Calculations on the gas-phase ion-pair formation e⁻ + RuCpH(CO)2 → RuCp(CO)2⁺ + H⁻ + e⁻ with r2SCAN-D4//ωB97X-D3(BJ) (remark: not checked against measurements) yield a thermochemical threshold energy at 0 K of 9.50 eV.
Calculations on TiCl4 adsorbed on a full inhibitor layer of acetic acid (bound by AcOH → C2H3O2* + ½ H2; 7.6 per nm²) on pristine Ru(0001) (1.57 nm² cell) with transition-state theory on rev-vdW-DF2//r2SCAN+rVV10 (remark: not checked against measurements; the adsorbed precursor is ionized, so this holds only at about one per cell; with estimated vibrations) yield a Arrhenius activation energy of molecular desorption (250 °C) of 0.51 eV, a log10 of the rate constant of molecular desorption in s⁻¹ (150 °C) of 10.1, a log10 of the rate constant of molecular desorption in s⁻¹ (250 °C) of 11.3 and a log10 of the rate constant of molecular desorption in s⁻¹ (350 °C) of 12.0.
With HSE, we obtain for a Ga vacancy near the interface of Al2O3 on GaN(0001) (6.1 Å into the GaN from interface 1, the Ga face, (0001), of GaN against Al2O3, at a site bonded to 4 N) (remark: one site in one model; this method missed its lab check) a transition level above valence band of GaN (0/-1) of 1.41 eV, a transition level below conduction band of GaN (0/-1) of 1.80 eV, a transition level above valence band of amorphous Al2O3 (0/-1) of 1.78 eV, a transition level below conduction band of amorphous Al2O3 (0/-1) of 3.65 eV, a transition level above valence band of GaN (-1/-2) of 1.84 eV and a transition level below conduction band of GaN (-1/-2) of 1.37 eV.
With r2SCAN on r2SCAN+rVV10 geometries, we obtain for one He atom in vitreous ZrSiO4 (at one cell's bottleneck, in a ring of 2 Zr, 4 Si and 6 O atoms, centred 1.8 Å from the nearest atom of the undisturbed glass, closest contact He to O 2.10 Å) (remark: the same calculation in r2SCAN+rVV10 missed its lab check on average over such films; a learned potential made the glass) a barrier to permeation (highest point of the easiest path through the glass, relative to the free gas) of 1.08 eV and a barrier to diffusion (highest point of the easiest path through the glass, relative to the lowest site) of 0.99 eV.
Calculations on wurtzite AlN with 41.7% Gd on the cation sublattice (stress-free, one quasi-random Al28Gd20N48 cell, single domain) with r²SCAN (remark: not checked against measurements) yield a piezoelectric constant e33 of 1.84 C/m², a piezoelectric constant e31 of -0.67 C/m², a piezoelectric constant e15 of -0.42 C/m² and a piezoelectric constant e31,f of a clamped film of -1.68 C/m².
Calculations on a homonuclear pair of neutral manganese atoms in isolation (lowest electronic state found, head-on collision, by centre-of-mass energy) with scalar-relativistic CCSD(T) (remark: not checked against measurements) yield a distance of closest approach (at 10 eV) of 1.304 Å, a distance of closest approach (at 30 eV) of 1.109 Å, a distance of closest approach (at 100 eV) of 0.889 Å, a distance of closest approach (at 300 eV) of 0.693 Å, a distance of closest approach (at 1000 eV) of 0.510 Å and a distance of closest approach (at 3000 eV) of 0.3502 Å.
With r2SCAN+rVV10//rev-vdW-DF2, we obtain for the reaction Ni(PF3)4(g) + SiH3CH3(g) → NiSi(s) + 4 PF3(g) + H2(g) + CH4(g) (remark: this method missed its lab check, putting depositions too far uphill) an electronic reaction energy of 1.24 eV, a reaction free energy with each gas at 1 bar (200 °C) of -1.69 eV, a reaction free energy with each gas at 1 bar (300 °C) of -2.24 eV and a reaction free energy with each gas at 1 bar (400 °C) of -2.79 eV.
With r2SCAN-D4/SMD//B3LYP-D4, we obtain for the oxidation of the Si–Ge bond in the SiGe cluster model Si(GeH3)(OH)2-GeH3 by HOCl in aqueous solution (3 further explicit waters, etchant at 1 mol/L, multistep oxidation) (remark: this method missed its lab check) a Gibbs energy of the reactant complex relative to the separated reactants (25 °C) of 17.2 kJ/mol, a Gibbs energy of the intermediate relative to the separated reactants (adduct, 25 °C) of 51.2 kJ/mol, a Gibbs energy of the second transition state relative to the separated reactants (Ge-O forms, Si-Ge breaks and O-Cl breaks, 25 °C) of 49.1 kJ/mol and a Gibbs energy of the product complex relative to the separated reactants (25 °C) of -394.4 kJ/mol.
Calculations on an Al_C center in 3C-carborundum with DD-RSH-CAM (remark: a further charge may be stable; a charge may not be stable; this method missed its lab check) yield a highest stable charge of 5 e.
Calculations on Ba in place of Al at the 180° domain wall on (10-10) in wurtzite AlN (the zigzag inversion boundary IDB*, charge -1, one defect per 93 Å² of wall) with LDA on r2SCAN+rVV10 geometries (remark: not checked against measurements; a deeper place may be missing; uncorrected for its images' field, which can attract the wall) yield a binding energy to the wall (positive if they attract) of 0.097 eV.
Calculations on the dissociation of adsorbed Ti(NH3)Br2 into adsorbed Ti(NH3)Br and Br on the N/Ti-terminated TiN(100) surface with r2SCAN+rVV10//rev-vdW-DF2 (remark: the same calculation in rev-vdW-DF2 missed its lab check; the top lies below the separated reactants or products) yield an activation barrier from the adsorbed reactant of 0.80 eV.
Calculations on the reaction Ni(PF3)* + PF3(g) → Ni(PF3)2* at the added Ni atom (originally bonded to 3 Ni) on Ni(111) with a single adatom (1.30 nm² cell) with rev-vdW-DF2//r2SCAN+rVV10 (remark: not checked against measurements; a state may be metastable) yield a reaction energy of the ligand's uptake of -1.44 eV.
Calculations on an In atom (bonded to 6 O; 2.57 Å from the defect) at an O vacancy holding two H (charge +2; as one H on metal and a hydroxyl; the missing O was bonded to 2 In and 1 Zn; nearest metals In at 2.0 Å, In at 2.1 Å, Zn at 2.3 Å, In at 3.2 Å and Zn at 3.3 Å) in amorphous In-Ga-Zn oxide (In:Ga:Zn = 5:1:3) with r²SCAN (remark: such values missed their lab check, which had only other elements; a learned potential made the glass) yield a quadrupole coupling C_Q of ¹¹⁵In of -136 MHz and a field-gradient asymmetry η of 0.82.
With harmonic transition-state theory on r2SCAN+rVV10//rev-vdW-DF2, we obtain for the decomposition of surface-bound ZnBr2 to surface-bound ZnBr and bromine adatom on Mo(110) (remark: the same calculation in rev-vdW-DF2 missed its lab check on barriers; no saddle, as the path falls straight to the products; a reactant or product has no intact minimum) a log10 of the backward rate constant in s⁻¹ (300 °C, per site at unit coverages) of 7.6.
With r²SCAN, we obtain for V on Al's site at the antiphase boundary on (110) in RuAl (Pm-3m) (with a shift of 1/2[1-11], after sliding sideways from the ideal structure) a Bader charge of V (on the site nearest the fault plane) of 1.13 e, a distance from V to its nearest atom (on the site nearest the fault plane) of 2.463 Å, a distance from V to its nearest atom (far from the fault) of 2.564 Å and a relaxation volume (far from the fault) of -0.1 Å³.
Calculations on bis(ethylbenzene)molybdenum adsorbed on a full inhibitor layer of 3-hexyne (bound by hexyne → C6H9* + ½ H2; 3.4 per nm²), less one molecule per cell, on bare W(110) (1.48 nm² cell) with r2SCAN+rVV10 yield a shortest distance from the molecule's H to an inhibitor's H of 2.04 Å, a height of the precursor's Mo above the undisturbed layer's top heavy atom of 2.1 Å and a net Bader charge of the adsorbed molecule of 0.22 e.
Calculations on an O atom (bonded to 2 In and 1 Ga at 1.86 to 2.19 Å) in amorphous In-Ga-Zn oxide (In:Ga:Zn = 4:2:3) (defect-free, quenched sample 6) with LAK on r2SCAN geometries (remark: such values missed their lab check; a learned potential made the glass) yield a quadrupole coupling C_Q of ¹⁷O of 3.83 MHz.
Calculations on the gas-phase reaction MoO2Br2 + H2 → MoO2HBr + HBr with transition-state theory on CCSD(T)//PBE0-D3(BJ) (remark: not checked against measurements) yield a log10 of the rate per molecule in s⁻¹ under 100 Pa of the co-reactant (200 °C) of -12.3, a log10 of the rate per molecule in s⁻¹ under 100 Pa of the co-reactant (300 °C) of -9.5 and a log10 of the rate per molecule in s⁻¹ under 100 Pa of the co-reactant (400 °C) of -7.4.
With ωB97M-V//ωB97X-D3(BJ), we obtain for the gas-phase dissociation Si(CH2SiMe3)(OMe)3⁺ (in loosely held pieces) → Si(OMe)3⁺ + CH2SiMe3 (remark: not checked against measurements) a dissociation energy at 0 K of 2.00 eV.
With LAK on r2SCAN geometries, we obtain for a Zn atom (bonded to 5 O at 1.97 to 2.24 Å) in amorphous In-Ga-Zn oxide (In:Ga:Zn = 2:2:1) (defect-free, quenched sample 5) (remark: such values missed their lab check; a learned potential made the glass) a quadrupole coupling C_Q of ⁶⁷Zn of -13.0 MHz.
Calculations on one manganese atom adsorbed on the bare (001) face of β-phase Mo2N with RPBE (remark: the same calculation in r2SCAN+rVV10 missed its lab check on metal adatoms) yield an adsorption energy from the free atom (negative if bound) of -2.266 eV.
With r2SCAN-D4/SMD//B3LYP-D4, we obtain for Si-O bond breaking by NH3(aq) in SiO2 modeled as a SiF3-OSi(OH)3 cluster (3 further explicit waters, etchant at 1 mol/L, associative path) (remark: this method missed its lab check) a Gibbs energy of the fourth intermediate relative to the separated reactants (adduct, 25 °C) of 1.5 kJ/mol, a Gibbs energy of the fifth transition state relative to the separated reactants (Si-O breaks, 25 °C) of 14.9 kJ/mol and a Gibbs energy of the product complex relative to the separated reactants (25 °C) of -3.1 kJ/mol.
Calculations on an O atom (bonded to 2 In and 2 Zn at 1.95 to 2.19 Å) in a-In-Zn-O (cation ratio In:Zn = 1:1) (defect-free, quenched sample 4) with LAK on r2SCAN geometries (remark: such values missed their lab check; a learned potential made the glass) yield a quadrupole coupling C_Q of ¹⁷O of -2.63 MHz.
With r²SCAN, we obtain for a Zn atom (neighbours O at 1.89, 1.89 and 1.91 Å; nearest metal Ga at 2.99 Å; 2.59 Å from the defect) at an O vacancy (charge +2; the missing O was bonded to 2 In and 1 Zn; nearest metals In at 2.2 Å, In at 2.4 Å, Zn at 2.6 Å, Zn at 3.7 Å and Zn at 3.7 Å) in underdense amorphous InGaZnO4 of density 5.53 g/cm³ (remark: not checked against measurements; a learned potential made the glass; without the cell's charged background, about 0.2 eV higher per unit of positive charge; with the core hole its sign may differ) an initial-state Zn 1s binding-energy shift (relative to its element's mean in the defect-free film) of 0.79 eV and an initial-state Zn 1s binding-energy shift (relative to the same atom without the defect) of 1.11 eV.